PET-MAD-S 1.6 (machine-learned potential) gives AgAl3 (P-6m2) (remark: without LO-TO splitting) a highest optical phonon frequency at Γ of 319 1/cm.

r²SCAN gives ordered Ga$_{0.25}$Al$_{0.75}$N (#115) (-3.6% biaxial strain in the (110) plane, other dimensions held) (remark: without LO-TO splitting) a highest optical phonon frequency at Γ of 899 1/cm.